harmonic transition-state theory on rev-vdW-DF2 predicts that decomposition of adsorbed CH3C(O)NC to adsorbed CH3CO and adsorbed CN on the Ir(111) surface (remark: this method missed its lab check on barriers) has a log10 of the forward rate constant in s⁻¹ at 200 °C of 1.3, a log10 of the forward rate constant in s⁻¹ at 300 °C of 3.2, a log10 of the forward rate constant in s⁻¹ at 400 °C of 4.6 and a log10 kb (s⁻¹ per site, unit coverages) at 300 °C of 5.0.
CCSD(T)//PBE0-D3(BJ) gives the gas-phase reaction Cr(CO)5(OH2) → Cr(CO)4(OH2) + CO (remark: a structure keeps a stray imaginary mode; the program warned about an electronic state) a BDE at 298 K of 131.5 kJ/mol.
DFT (r2SCAN) predicts that an O atom (bonded to 1 Ga and 3 Zn at 1.90 to 2.09 Å) in non-crystalline In–Ga–Zn oxide with [In]:[Ga]:[Zn] = 4:2:3 (defect-free, quenched sample 6) (remark: such values missed their lab check; a learned potential made the glass; the sign means little, as η is near 1) has a ¹⁷O C_Q of -2.17 MHz and an electric field gradient asymmetry parameter of 0.97.
r2SCAN+rVV10 predicts that lanthanum-substituted ZrO2 in the ferroelectric o-phase (Pca21) with a cation doping level of 6.25%, a compensating vacancy concentration of 1.56% of O sites and sequential dopant filling of adjacent (001) cation layers (stress-free, Zr30La2O63 cell, lowest unconstrained path found for polarization reversal in 32 formula units) has a transition-state cell volume normalized per cation site of 34.67 Å^3 and a calculated band gap Eg (at the transition state) of 4.07 eV.
DFT-PBEsol gives a cell of 16 MgO formula units in the NaCl structure with 2 Be substituting for Mg (one quasi-random cell, (001) film at -1% biaxial strain, space group P1, pseudocubic axes a ≤ b) (remark: the same calculation in PBEsol on the r2SCAN+rVV10 structure missed its lab check) an ε∞ along a of 3.18, a b-axis optical permittivity of 3.20 and an ε∞ along c of 3.21.
ωB97M-V/SMD//B3LYP-D4 gives the transition state in the aqueous oxidation of the Ge-Sn bond of GeH3-SnH3 (a cluster model of GeSn) by H2O2 (3 further explicit waters, etchant at 1 mol/L, one-step oxidation; at this point: Ge-O forms, Sn-O forms, Ge-Sn breaks and O-O breaks) a bond order (Wiberg) of the Ge–Sn linkage to the departing fragment of 0.76, an IAO charge on the central Ge atom of 0.21 e, a net atomic charge of the leaving Sn from IAO population analysis of 0.68 e and a Wiberg bond order of the Ge–O bond being formed of 0.21.
hybrid DFT (HSE06) gives an O vacancy with added S near the interface of amorphous Al2O3 on amorphous In3GaZn2O8 (0.4 Å into the amorphous In3GaZn2O8 from interface 1) (remark: one site in one model; shallow levels aren't counted; the passivant doesn't stay bonded at the defect; includes a wider rearrangement of the stack) a stable charge state at the VBM of amorphous In3GaZn2O8 of 4 e and a stable charge state at the CBM of amorphous In3GaZn2O8 of 0.00 e.
r2SCAN+rVV10 predicts that the reaction H* → H(g) (desorption of a radical) at a surface As atom on otherwise clean GaAs(001)-β2(2×4) (a neighbouring As bears nothing, the dimer is a top one, 2.55 nm² cell) (remark: not checked against measurements) has an E_des of 1.80 eV.
DFT (r2SCAN) gives a Zn atom (neighbours O at 1.88, 1.92 and 1.93 Å; nearest metal In at 3.09 Å; 2.01 Å from the defect) at an O vacancy (charge +1; the missing O was bonded to 1 In, 1 Ga and 2 Zn; nearest metals Ga at 1.8 Å, Zn at 2.0 Å, In at 2.3 Å, Zn at 2.6 Å and Ga at 3.5 Å) in amorphous InGaZnO4 of low density (5.53 g/cm³) (remark: a learned potential made the glass; this form is never the stable one in HSE06) a local s spin magnetization inside the PAW sphere of 0.030 electrons, an on-site p spin magnetisation within the PAW radius of 0.033 electrons and a nd↑ − nd↓ in the atom's PAW sphere of 0.008 electrons.
RPBE//rev-vdW-DF2 predicts that Mo((CH3)3CN)2(N(CH3)2)(NH) adsorbed on Mo/N-terminated β-Mo2N(001) (remark: the same calculation in rev-vdW-DF2 missed its lab check; the program warned about an electronic state) has a formation energy ΔEf with respect to solid molybdenum and gaseous CH4, NH3 and H2 of 9.14 eV.
PBEsol ΔSCF on r2SCAN+rVV10 geometries predicts that a surface Hf atom (bonded to 6 O, and to O of the adsorbate; 1.9 Å below the adsorbate-free surface's top heavy atom) beside intact adsorbed N2O on hydroxylated monoclinic HfO2(-111), with 2.3 terminal OH and 2.3 bridging OH per nm² (coverage 0.76 per nm²) (remark: its lab check passed, but had no case like this; its calibration, in a metal, may not carry over; less sure for a transition metal in a compound) has an EB(Hf 4f7/2) (adsorbate-free surface E_vac = 0, calibrated to one experimental line) of 21.19 eV.
HSE06-D3(BJ)//r2SCAN+rVV10 predicts that the reaction [C2H5O]* + MoO2Cl2 → Cl* + [C2H5O]MoO2Cl at a full inhibitor layer of ethanol (bound by EtOH + OH* → C2H5O* + H2O; 4.5 per nm²), less one molecule per cell, on hydroxylated m-ZrO2(-111) with 4.5 × 10¹⁴ bridging OH/cm² (1.33 nm² cell) (remark: not checked against measurements) has an overall energy change of reaction from isolated reactants to isolated products of -0.33 eV.
RPBE on rescaled rev-vdW-DF2 geometries predicts that a substitutional N atom in the top layer of Pt(111) (N relaxes off the site) (remark: the same calculation in rev-vdW-DF2 missed its lab check on pure metals; metastable, as a structure with a displaced host atom lies lower) has a ΔE_sub (N from NH3(g) − 3/2 H2(g), Pt to Pt(s)) of 2.48 eV and an E_seg (vs. equivalent site 4.6 Å deep, negative when this site is preferred) of -0.95 eV.
r2SCAN on r2SCAN+rVV10 geometries predicts that a Cl atom (in BCl2; bonded to B, and to Si of the surface) of reacted BCl3 (split into BCl2 (on N and Si) and Cl (on Si)) on clean β-Si3N4(0001) slab (coverage 0.67 per nm²) (remark: the surface is metastable, as it has a lower form; other products may be lower) has an atoms-in-molecules (AIM) charge on Cl in the ground state of -0.71 e, a Q_Bader of Cl (final state, incl. core-hole charge) of -0.03 e and a number of electrons gained by the adsorbate on core-hole formation from Bader analysis, which overestimates the charge transfer of 0.26.
r2SCAN+rVV10 gives wurtzite-structure AlN containing 8.33 at.% magnesium and 8.33 at.% silicon relative to total cations (stress-free, one quasi-random Al40Mg4Si4N48 cell) a mean Born effective charge of nitrogen at right angles to the c axis of -2.52 e and an average Born effective charge of N along the c axis of -2.67 e.
HISS + one-dimensional multiphonon theory with HSE06 coupling predicts that Ca_{Si} in 4H-silicon carbide in No. 186 (on the quasi-cubic site of Si, net spin 2 μB at charge 0 and 1 μB at charge -1) (remark: the spin is unsure; from an extrapolated curve; other routes probably dominate; such values missed their lab check badly, and real capture can be far faster) has a direct nonradiative multiphonon hole capture cross section at T = 300 K, initial charge state -1 of 1.6e-16 cm².
CCSD(T)//ωB97X-D3(BJ) gives the dipolar dissociation (DD) channel e⁻ + HfCl2Br → Cl⁻ + [HfClBr]⁺ + e⁻ (gas phase) (remark: not checked against measurements) a thermodynamic threshold (T = 0 K) of 9.14 eV.
HSE06 on r2SCAN geometries predicts that an In atom (bonded to 5 O at 2.09 to 2.17 Å) in non-crystalline In–Ga–Zn oxide with [In]:[Ga]:[Zn] = 2:1:1 (defect-free, quenched sample 1) (remark: such values missed their lab check, which had only other elements; a learned potential made the glass) has a nuclear quadrupole interaction constant C_Q(¹¹⁵In) of 379 MHz.
rev-vdW-DF2 gives (CH3)2NNH2 on Mo(110) an adsorption-induced change in zero-point energy of 0.06 eV, a net Bader charge of the adsorbate of 0.01 e, a ΔΦ upon adsorption (1 adsorbate per 1.12 nm²) of -1.32 eV and a highest unscaled harmonic adsorbate frequency ω_max of 3316 cm-1.
r2SCAN+rVV10 gives the reaction HfCl4* → Hf vacancy + HfCl4(g) at a top Hf atom (originally bonded to 6 F) on amorphous HfF4 (1.39 nm² cell) (remark: not checked against measurements; a state may be metastable; one site of one small amorphous model) a desorption energy (E_des) of the etch product of 2.08 eV.
ωB97M-V//ωB97X-D3(BJ) gives the gas-phase ion-pair formation e⁻ + SiH(OEt)3 → SiH(OEt)2⁺ + OEt⁻ + e⁻ (remark: not checked against measurements) a thermodynamic threshold (T = 0 K) of 9.72 eV.
PBE0-D3(BJ)//ωB97X-D3(BJ) gives the gas-phase dissociative ionization e⁻ + InCl3(NCMe) → InCl3 + MeCN⁺ + 2 e⁻ (NCMe: acetonitrile) (remark: not checked against measurements) a thermodynamic threshold (T = 0 K) of 12.70 eV.
RPBE + transition-state theory with r2SCAN vibrations predicts that an adsorbed Sc atom on Sc/Si-terminated ScSi(001) (CrB structure) (ideal cut) (remark: the same calculation in r2SCAN missed its lab check on pure metals' adatoms; uses lower magnetic states in which it wasn't relaxed) has a log10 D_defect (cm²/s) at 300 °C, ∥ [100] of -12.4, a lg(δD) for surface mass transport parallel to [100], δD in cm³/s, T = 100 °C, stoichiometric crystal of -45.1, a lg(δD) for surface mass transport parallel to [100], δD in cm³/s, T = 300 °C, stoichiometric crystal of -32.6 and a lg(δD) for surface mass transport parallel to [100], δD in cm³/s, T = 400 °C, stoichiometric crystal of -29.2.
hybrid DFT (HSE06) gives Cr_{Al} in AlAs (aluminum arsenide) (remark: this method missed its lab check) a highest stable charge state of 1 e and a lowest value of q among the stable charge states of -1 e.
B2GP-PLYP-D3(BJ)//ωB97X-D3(BJ) predicts that the gas-phase ion-pair formation e⁻ + Zn(Me-amd)2 → Zn(Me-amd)⁺ + Me-amd⁻ + e⁻ (Me-amd: N,N'-dimethylacetamidinato) (remark: not checked against measurements) has a thermodynamic threshold (T = 0 K) of 8.55 eV.
HSE06 ΔSCF on r2SCAN geometries predicts that a hydroxyl's O at interstitial H (charge -1; with two electrons trapped on metals) in non-crystalline In–Ga–Zn oxide with [In]:[Ga]:[Zn] = 1:3:6 (remark: a learned potential made the glass; some sites may ionize in a larger cell; some sites include a lasting rearrangement of the glass; most sites are probably less stable than at charge +1) has a 1-sigma scatter of the oxygen 1s core-electron binding energy shift (ΔCEBE) across 16 sites of 0.63 eV.
hybrid DFT (HSE06) predicts that Pt3Ge in I4/mcm (r2SCAN structure) (remark: the lattice has imaginary phonons at 295 K in one or more functionals) has an average Fermi velocity of 4.95 ×10⁵ m/s.
rev-vdW-DF2 gives Rh(cyclo[CCHCHCHCH])(CO)2 adsorbed on Al/Rh-terminated RhAl(110) a d_C–O of the adsorbed species of 1.18 Å.
r2SCAN-D4//ωB97X-D3(BJ) predicts that gaseous TiH2Cl⁻ (triplet, anion of: chlorodihydridotitanium) (remark: the singlet is spin-contaminated, so the true gap is probably about twice this) has a ΔE_elec(singlet − triplet) of 0.28 eV.
a collision-limit estimate on ωB97M-V//PBE0-D3(BJ) with Lindemann falloff predicts that the gas-phase reaction Al(MeCp)Cl2 → Al(MeCp)Cl + Cl (remark: not checked against measurements) has a log10 of the upper-bound first-order rate constant (s⁻¹) at 300 °C under 100 Pa of N2 of -26.9.
r2SCAN ΔSCF on r2SCAN+rVV10 geometries predicts that a C atom (in C3H7Cl2Si; bonded to 3 H and C) of reacted Si(nPr)Cl3 (split into C3H7Cl2Si (on O) and Cl (on Si)) on amorphous SiO2 after drying, with 1.4 free OH/nm² and exposed, strained Si centers (coverage 0.69 per nm²) (remark: not checked against measurements; one small patch, and a learned potential made the glass; the surface is metastable, as it has a lower form; other products may be lower) has a core-level C 1s binding-energy shift (relative to C bonded to 3 H and C in gaseous Si(nPr)Cl3) of -0.34 eV, an initial-state part of the C 1s shift (relative to C bonded to 3 H and C in gaseous Si(nPr)Cl3) of 0.12 eV and a final-state (screening) part of the C 1s shift (relative to C bonded to 3 H and C in gaseous Si(nPr)Cl3) of -0.46 eV.
rev-vdW-DF2 predicts that the reaction Ru(hfac)* → Ru* + hfac* on Ru(0001) (hfac: hexafluoroacetylacetonate) (remark: an earlier saddle may be higher) has a Ru-O bond length in the transition state (breaking bond) of 2.83 Å, a ν_imag of the transition state (magnitude, slab frozen) of 21 cm-1, a net Bader charge of the adsorbate at the transition state of -1.34 e and a ZPE(TS) − ZPE(reactant state) of -0.02 eV.